{"formula": "Zn3SSe2", "sg": "I-4m2", "xc": "DFT-r2SCAN", "volume per atom [Å³/atom]": 21.6}
{"formula": "Ir2Ru", "sg": "P-3m1, #164", "xc": "DFT-HSE06", "remark": "doubtful: it includes the strain energy of another functional's geometry", "ΔH_f [eV atom⁻¹]": -0.02}
{"formula": "Cu2GeTe4Zn", "sg": "I-42m, #121", "case": "-4.5% strain along the [110] axis, no transverse cell relaxation", "xc": "HISS", "calculated band-gap energy [eV]": 0.47}
{"formula": "NbTaV4", "sg": "F-43m, #216", "xc": "vdW-DF3-opt2", "remark": "doubtful: the average over energy may be far from the value at the Fermi level itself, and can even change the other way", "D(E) averaged from about 0.2 eV below to about 0.2 eV above E_F [states/eV per atom]": 1.498}
{"formula": "Al2Co3Mo3", "sg": "R32, #155", "case": "P = 4 GPa", "xc": "DFT-r2SCAN", "lowest optical phonon frequency at Γ (imaginary shown as negative) [1/cm]": 83.57}
{"formula": "pyrite-type cobalt phosphosulphide", "xc": "DFT-PBEsol", "ε(0)": 26.6}
{"formula": "PdPtSr2", "sg": "Fm-3m, #225", "xc": "DFT-r2SCAN", "D_calc [g/cm³]": 7.939, "mean nearest-neighbour distance [Å]": 3.187, "unit cell dimension a [Å]": 7.361, "Sr-site bond length averaged over the 8 nearest neighbours [Å]": 3.187}
{"formula": "AgMgRbTe2", "sg": "I-4m2, #119", "case": "under uniaxial strain of +1% in the [001] direction", "xc": "SCAN", "calculated band-gap energy [eV]": 1.90}
{"formula": "Al9LaSc2", "sg": "R-3m, #166", "xc": "PET-OMat-S (machine-learned potential)", "volume per atom [Å³/atom]": 19.0}
{"formula": "AsBe2Li2P", "sg": "P4mm, #99", "xc": "DFT-r2SCAN", "CBM effective mass [m₀]": 0.32}
{"formula": "Cr2Mn", "sg": "Cmcm", "xc": "CHGNet 0.3.0 (machine-learned potential)", "volume per atom [Å³/atom]": 11.4}
{"formula": "TiGe", "sg": "P-6m2", "xc": "PET-OMat-S (machine-learned potential)", "lowest optical phonon frequency at Γ (imaginary shown as negative) [1/cm]": -63.69}
{"formula": "BaO6WZr", "sg": "P312, #149", "xc": "DFT-r2SCAN", "ΔH_f [eV atom⁻¹]": -3.08}
{"formula": "In4SSb4Zn", "sg": "R3m, #160", "xc": "PET-OMat-S (machine-learned potential)", "volume per atom [Å³/atom]": 33.7}
{"formula": "Sb2Sc3Te", "sg": "Immm, #71", "xc": "DFT-r2SCAN", "calculated band-gap energy [eV]": 0.00}
{"formula": "TiNbCN", "sg": "Pmm2", "xc": "MACE-MPA-0 (machine-learned potential)", "lowest optical phonon frequency at Γ (imaginary shown as negative) [1/cm]": 129.9}